We ran r2SCAN+rVV10 on a 6-cation-layer (0001) free-standing slab of La2O3 in the hexagonal P-3m1 phase (indexed on a 3.9 × 3.9 × 6.1 Å cell, 2×2 cell, bare, doped with 1 Si for La and 1 N for O per 53 Å² cell, dopants in the middle layers) (remark: not checked against measurements) and found that its solution energy (taking up α-cristobalite and NH3 and giving off hexagonal La2O3 and H2O) is 3.427 eV per Si and its magnitude of the doping-induced change in the vacuum-level step is 0.31 eV.
When a free-standing (001) slab of antipolar orthorhombic (Pbca) ZrO2 with 6 cation layers (indexed on a 10.1 × 5.3 × 5.1 Å cell, bare, doped with 1 Si for Zr per 53 Å² cell, dopants in the outermost cation layer) is calculated with LDA on r2SCAN+rVV10 geometries (remark: not checked against measurements), the solution energy with α-cristobalite consumed and monoclinic ZrO2 released is -0.400 eV per Si and the change in the vacuum level difference across the slab relative to the undoped slab (surface closer to the dopants minus surface farther away) is 0.27 eV.
When a free-standing rutile (P42/mnm) GeO2(110) slab with 6 cation layers (2×1 cell, bare, doped with 1 Si for Ge per 36 Å² cell, dopants in the outermost cation layer) is calculated with r2SCAN on r2SCAN+rVV10 geometries (remark: not checked against measurements), the solution energy (taking up α-cristobalite and giving off rutile GeO2) is 0.814 eV per Si and the change in the vacuum level difference across the slab relative to the undoped slab (surface closer to the dopants minus surface farther away) is 0.12 eV.
We ran r2SCAN on r2SCAN+rVV10 geometries on an unsupported 6-cation-layer Hf0.5Zr0.5O2 (-111) slab cleaved from the monoclinic P21/c phase (Hf and Zr in alternate planes, with 2 H2O taken up on each face, doped with 1 Si for Hf per 44 Å² cell, dopants in the second cation layer at the face with the higher vacuum level before doping) (remark: not checked against measurements) and found that its solution energy with α-cristobalite consumed and monoclinic HfO2 released is 1.787 eV per Si.